Simulation summary

hydroxylated α-cristobalite SiO2(101) (single silanols, 4.9 OH/nm²), O atom (in C4H10AlO4; bonded to 2 O) of the adsorbed product of the step O-AlMe(OiPr)* + O3 → O-Al(OiPr)(OOOMe)* (earlier: AlMe2(OiPr) monomer binds at O-H and loses Me as CH4), coverage 0.61 per nm² / r2SCAN on r2SCAN+rVV10 geometries (remark: the product may have lower forms; less sure, as electrons probably drifted into a level that the hole pulls down) / QTAIM charge of O in the presence of the core hole, including the hole's charge 0.02 e / adsorbate's uptake of Bader electrons in response to core ionisation (overstates the charge transfer) 0.10
aminated monoclinic HfO2(001), with 3.8 bridging NH2 and 3.8 bridging OH per nm², O atom (in C5H7O2; bonded to C, and to 2 Hf of the surface) of reacted acetylacetone (enol) (split into C5H7O2 (on Hf) and H (on N)), coverage 0.95 per nm² / r2SCAN on r2SCAN+rVV10 geometries (remark: the surface is metastable, as it has a lower form; other products may be lower) / Bader charge on O in the ground state -1.28 e / QTAIM charge of O in the presence of the core hole, including the hole's charge -0.76 e / adsorbate's uptake of Bader electrons in response to core ionisation (overstates the charge transfer) 0.21
amorphous Al2O3 with 7.2 OH groups/nm², surface O atom (bonded to 3 Al, and to In of the adsorbate; 1.7 Å below the adsorbate-free surface's top heavy atom) beside reacted InMe3 (split into C2H6In (on O) and CH3 (on Al)), coverage 0.90 per nm² / r2SCAN on r2SCAN+rVV10 geometries (remark: one small patch, and a learned potential made the glass; the surface is metastable, as it has a lower form; other products may be lower) / Bader charge on O in the ground state -1.62 e / QTAIM charge of O in the presence of the core hole, including the hole's charge -0.95 e
Ga1 In1 O4 Zn1 in P2/m, #10, substitutional F on the O site paired with substitutional Mg on the Zn site, Ga and Zn ordered in rows, charge +1, on the O site with 1 Zn at 1.98 Å and 3 In at 2.15 to 2.17 Å / r²SCAN / avg. Bader charge (2 O sites, 3.7 Å from defect center) -1.29 e / avg. Bader charge (2 Ga sites, 3.9 Å from defect center) 1.92 e / QTAIM charge of a single Zn atom 3.9 Å away from the defect centre 1.32 e